Computed values

## OH-terminated m-HfO2(-111) (terminal OH: 2.3 nm⁻², bridging OH: 2.3 nm⁻²), Hf atom (bonded to 4 N, and to O of the surface) of intact adsorbed Hf(NEt2)4, coverage 0.57 per nm²
r²SCAN ΔSCF on r²SCAN+rVV10 geometries results
remark: its lab check passed, but had no case like this; at best metastable, as a reacted form is lower; less sure for a transition metal in a compound
hafnium 4f7/2 core-electron binding energy shift (ΔCEBE) from the same level in the substrate: -1.43 eV
initial-state component of the Hf 4f7/2 binding energy shift with respect to the substrate line: -1.35 eV
final-state component of the Hf 4f7/2 CLS (referenced to the substrate line): -0.08 eV